Computed values

Calculations on a neutral indium-on-palladium antisite defect in HfPd2In (space group P4/mmm, tetragonal) (32-atom cell, from the pure elements) with BEEF-vdW (remark: doubtful: it includes the strain energy of another functional's geometry) yield a formation energy E_f of 1.93 eV.

With r²SCAN+D3(BJ), we obtain for a neutral arsenic-site vacancy in K3BiAs6Se12 (space group P-3, trigonal) (44-atom cell, from the pure elements) a formation energy E_f of 1.61 eV.

With r2SCAN meta-GGA, we obtain for a neutral selenium-site vacancy in RbVSe2 (space group Fddd, orthorhombic) (32-atom cell, from the pure elements) (remark: doubtful: the cell isn't fully relaxed) a formation energy E_f of 3.10 eV.

Calculations on a neutral Y-on-In antisite (site 2 of 3) in YIn6GaN8 (space group P-42m) (32-atom cell, from the pure elements) with GGA-PBEsol yield a formation energy E_f of -2.81 eV.